First-principles data

Task: estimate the r2SCAN result for antisite Ga on the As sublattice paired with Ga-site B in zinc-blende GaAs (most stable configuration of each charge state).
Answer: lowest principal value of the elastic dipole (positive if it expands the crystal) (charge -1, Fermi level at the valence band top) -12.0 eV, middle principal value of the elastic dipole (positive if it expands the crystal) (charge -1, Fermi level at the valence band top) -6.6 eV and highest principal value of the elastic dipole (positive if it expands the crystal) (charge -1, Fermi level at the valence band top) -5.6 eV